{"formula": "Ti3ZnGa3Ge2", "sg": "P-62m, hexagonal", "xc": "PBEsol", "volume [Å³/atom]": 15.3}
{"formula": "Al4PAsSb2", "sg": "P3m1", "xc": "PBEsol", "transverse speed of sound in a polycrystal [km/s]": 2.950, "elastic Debye temperature [K]": 333.7}